Simulation summary

Q: What does harmonic transition-state theory on optB88-vdW//rev-vdW-DF2 give for cyclo[CCCH$_{2}$CH$_{2}$CCHCH$_{2}$CH$_{2}$]* + * → cyclo[CCCH$_{2}$CH$_{2}$CCCH$_{2}$CH$_{2}$]* + H* over Ir(211) (remark: the same calculation in rev-vdW-DF2 missed its lab check on barriers; a much lower path may exist)?
A: The log10 of the forward rate constant in s⁻¹ at 200 °C is -0.5, the log10 of the forward rate constant in s⁻¹ at 300 °C is 2.1, the log10 of the forward rate constant in s⁻¹ at 400 °C is 3.9 and the log10 of the site-normalized backward rate constant in s⁻¹ at unit coverages, 300 °C is 2.7.

Task: estimate the rev-vdW-DF2 result for one Pb atom on free-standing monolayer 1H-TaS2 with one Ta vacancy (at the transition state for passing through).
Answer: distance of the atom from the monolayer mid-plane 1.69 Å, QTAIM charge of Pb 0.98 e, Hirshfeld spin population of Pb, N↑ − N↓ 0.00 μB, N↑ − N↓ 0 μB, r$_{min}$(Pb–S) 2.55 Å and deformation energy of the sheet 1.61 eV